Within HISS, Al substituting for Si (10-fold site) in MoSi2 in Pnma (1 in 16) is found to have a density of states within about 0.4 eV of the Fermi level of 0.119 states/eV per atom.
CrAu6In in P4/mmm was studied in r2SCAN (remark: not the ground state), where its density of states within about 0.4 eV of the Fermi level equals 0.371 states/eV per atom, its spin polarisation near the Fermi level equals 6.81 % and its largest spin moment on one atom equals 4.002 μB.